First-principles data

We ran HSE06 on r2SCAN geometries on an O atom (bonded to 3 In and 1 Zn; 1.85 Å from the defect) at interstitial H (charge +1; as a hydroxyl; nearest metals In at 2.4 Å, Zn at 2.5 Å, In at 2.6 Å, Zn at 2.9 Å and In at 3.2 Å) in amorphous oxide of In and Zn in the atomic ratio 5:1 (remark: such values missed their lab check; a learned potential made the glass) and found that its quadrupole coupling C_Q of ¹⁷O is 1.68 MHz. When a free pair of neutral gallium and tantalum atoms (most stable electronic state found, E = 0 for the dissociated atoms) is calculated with scalar-relativistic CCSD(T) (remark: not checked against measurements), the interaction energy (0.9 Å apart) is 269.7 eV. We ran ωB97M-V//ωB97X-D3(BJ) on the unimolecular decomposition of the isolated MoO2(NH2) cation to MoO2 + NH2⁺ (remark: not checked against measurements) and found that its dissociation energy at 0 K is 6.68 eV. We ran harmonic transition-state theory on optB88-vdW//rev-vdW-DF2 on the reaction CCCC* → 2 C2* on Si-terminated PtSi(011) (axes b < a < c) (remark: the same calculation in rev-vdW-DF2 missed its lab check on barriers) and found that its log10 of the forward rate constant in s⁻¹ (200 °C) is -20.5, its log10 of the forward rate constant in s⁻¹ (300 °C) is -14.7, its log10 of the forward rate constant in s⁻¹ (400 °C) is -10.7 and its log10 of the backward rate constant in s⁻¹ (300 °C, per site at unit coverages) is 4.3.